According to r2SCAN+rVV10, BaS6Sr5 (space group C2/m, No. 12) (calculated at 300 K) has an a-axis lattice thermal conductivity of 6.7 W/(m K), a κL,b of 6.4 W/(m K) and a κph ∥ c of 6.9 W/(m K).